DFT results

PET-OMAD-S (machine-learned potential) run on Y3InC (Pm-3m) finished: K_0 = 79 GPa
Stillinger-Weber (force field) run on Hg2Zn3S2Te3 (R3m), -1% biaxial strain in the (10-10) plane finished: E(ε) − E(0) = 1.659 meV per atom, mean in-plane stress (negative in compression) = -1.012 GPa
r2SCAN run on hexagonal ZrGe (zirconium monogermanide) (P63/mmc) finished: ρ_ph(300 K) in the ab plane = 28.73 micro-ohm cm, c-axis electron-phonon resistivity at room temperature = 21.57 micro-ohm cm, electron-phonon coupling constant λ = 0.233, 300 K electron mean free path = 11.87 nm [expt.: ZrGe (Pnma): resistivity 61.8 μΩ cm (298 K)]
PET-MAD-S 1.6 (machine-learned potential) run on monoclinic Mg4Ag5PdSn2 (Cm) finished: cell volume per atom = 18.3 Å3/atom
PET-OMat-S (machine-learned potential) run on tetragonal AgAlSnS4 (I-4), (001) plane strained biaxially by +1.6%, remaining dimensions unchanged finished: E(ε) − E(0) = 2.587 meV per atom, mean in-plane stress (negative in compression) = 1.050 GPa
optB86b-vdW run on hexagonal MgCu3B (P63/mmc) finished: cell volume per atom = 12.0 Å3/atom
HSE06 run on orthorhombic VWIrAu (Pmmm) finished: lowest Γ-point phonon frequency excluding acoustic modes (imaginary reported as negative) = 66.39 cm⁻¹
r2SCAN run on hexagonal LaNiBi (P63/mmc) finished: lowest Γ-point phonon frequency excluding acoustic modes (imaginary reported as negative) = -54.30 cm⁻¹
rVV10 run on monoclinic BiPTe2I2 (Pm) finished: harmonic mean of the directional hole effective masses = 0.620 m_0, isotropic shear modulus μ (Hill approximation) = 9.51 GPa, Hill-averaged Young's modulus = 25.01 GPa, Poisson's ratio (Voigt–Reuss–Hill average) = 0.315
DD-r2SCANH run on rhombohedral RbScC2O6 (R-3) finished: calculated electronic band gap = 7.84 eV
WC run on orthorhombic MgZrTa (Cmme) finished: near-Fermi-level density of states (DOS, window half-width ≈ 0.2 eV) = 0.996 states/eV per atom
LDA run on LiAgPb2I6 (R3), at 4 GPa finished: cell volume per atom = 30.7 Å3/atom
HSE06 run on orthorhombic HfGaZn (Imma) finished: cell volume per atom = 16.6 Å3/atom
HSE06+D3(BJ) run on trigonal TiPt2S2Se4 (P3m1), at 1 GPa finished: cell volume per atom = 19.0 Å3/atom
r2SCAN+D4 run on CuBC4N4 (P-43m) finished: lowest Γ-point phonon frequency excluding acoustic modes (imaginary reported as negative) = 78.66 cm⁻¹, average ε_∞ = 3.139, orientationally averaged refractive index in the long-wavelength limit = 1.772, n_e − n_o = 0.000
PBEsol run on SnHfSiGeO7 (P1) finished: K_0 = 104 GPa